Calculated properties

A sheet of Bi3SbSe3Te3 was studied in r2SCAN, where its orientationally averaged effective hole mass (harmonic average) equals 0.489 m_e.
A sheet of WMoS2Se2 in Pm (1 layer) was studied in LDA (remark: doubtful), where its orientationally averaged effective hole mass (harmonic average) equals 0.523 m_e.
Within LDA, Pb2Sb3AsO12 in P312, trigonal is found to have an orientationally averaged effective hole mass (harmonic average) of 0.667 m_e.
Within PBEsol, AuAg3Cs4O4 in Fmm2, orthorhombic (remark: doubtful) is found to have an orientationally averaged effective hole mass (harmonic average) of 2.712 m_e.
Within PBEsol, In3Al3P4As2 in Cm, monoclinic is found to have an orientationally averaged effective hole mass (harmonic average) of 0.252 m_e and a mixing enthalpy with respect to Cm In3P2As and Cm Al3P2As of 13.72 meV/atom.
Within LDA, a 2D sheet of indium monosulfide (InS) in P6_3/mmc, hexagonal (1L) is found to have an orientationally averaged effective hole mass (harmonic average) of 4.165 m_e.
Within r2SCAN, ScInGa4Al6N12 in P1 (remark: doubtful) is found to have an orientationally averaged effective hole mass (harmonic average) of 0.706 m_e.
Al4In3LuO12 in R3, rhombohedral was studied in r2SCAN (remark: doubtful), where its orientationally averaged effective hole mass (harmonic average) equals 2.399 m_e.
2H-tungsten ditelluride in P6_3/mmc, hexagonal was studied in rVV10 (remark: doubtful), where its orientationally averaged effective hole mass (harmonic average) equals 0.491 m_e.
BiSbSTe2 in Cm, monoclinic was studied in PBEsol (remark: doubtful: the gap is so narrow that the bands may be inverted), where its orientationally averaged effective hole mass (harmonic average) equals 0.193 m_e.
AlIn2P2As in Cm, monoclinic was studied in PBEsol, where its orientationally averaged effective hole mass (harmonic average) equals 0.165 m_e.
Within PBEsol, Ge2ScBiSeTe4 in Cm, monoclinic is found to have an orientationally averaged effective hole mass (harmonic average) of 0.222 m_e.
CoFeCdSb2P6O24 in R3, rhombohedral was studied in PBE+U, where its orientationally averaged effective hole mass (harmonic average) equals 4.931 m_e and its maximum atom-resolved spin moment equals 4.210 Bohr magnetons.
ScAl4InN6 in C2/m was studied in PBEsol, where its orientationally averaged effective hole mass (harmonic average) equals 0.474 m_e and its mixing enthalpy with respect to C2/m Sc5InN6 and C2/m Al5InN6 equals 30.56 meV/atom.
SnGeSi2O8 in P1, triclinic was studied in PBEsol (remark: doubtful), where its orientationally averaged effective hole mass (harmonic average) equals 5.714 m_e.
Within LDA, GaAlLi2O4 in C222_1, orthorhombic is found to have an orientationally averaged effective hole mass (harmonic average) of 2.639 m_e.